Simulation summary

We ran r2SCAN+rVV10 on Mo3WOs2Te8 (space group P1) (remark: doubtful: it includes the strain energy of another functional's geometry) and found that its energy of mixing from Mo2OsTe4 and W2OsTe4 in the P-1 structure is -1.391 meV/atom.

When Hf at the W position (Hf_W) in WCoPt2 (space group I4/mmm) (1 out of 9) is calculated with r2SCAN, the density of states within about 0.4 eV of the Fermi level is 0.863 states/eV per atom, the spin polarisation near the Fermi level is -36.80 %, the net spin moment of the cell is 13.68 μB and the largest spin moment on one atom is 1.756 μB.

When N at the O position (N_O) (2-fold site) in LiNbO3 (space group Pm) (1 out of 18) is calculated with SevenNet-0 (machine-learned potential), the substitution energy is 4.69 eV.

We ran mTASK on N at the O position (N_O) (site 6 of 7) in La3TaO7 (space group P-1) (1 out of 28) and found that its net spin moment of the cell is 1 μB and its largest spin moment on one atom is 0.611 μB.